- HfNbO4 (P-4m2), uniaxial [100] strain of -4.5%: WC calculated E_g 0.0 eV
- CdBeZn2Se2Te2 (Cmm2): DFT (PBE) enthalpy of formation -0.5 eV/atom
- InBN2 (P3m1): rSCAN hole effective mass (harmonic mean over directions) 0.390 m_0
- GeSiN2O (P2_1), biaxial ε_∥ = -0.75%, (010) plane: DFT (PBEsol) strain energy per atom 1.324 meV per atom, mean in-plane stress (negative in compression) -1.850 GPa
- Ti2WMoAl12 (I4/mmm), under an applied pressure of 6 GPa: DFT (PBEsol) relative change in volume ΔV/V_0 -4.123 %
- Nb2CN (Imm2), biaxial ε_∥ = -1.5%, (010) plane: r2SCAN meta-GGA V/N 11 Å³ per atom
- GaAl2As2P (Cm), uniaxial [100] strain of +1.2%: DFT-LDA (remark: doubtful: it includes the strain energy of another functional's geometry) strain energy per atom 3.889 meV per atom
- Sc2AlN3 (I4/mmm), biaxial ε_∥ = -1.2%, (110) plane: PET-OMat-S+D3(BJ) (machine-learned potential) strain energy per atom 4.608 meV per atom, mean in-plane stress (negative in compression) -6.098 GPa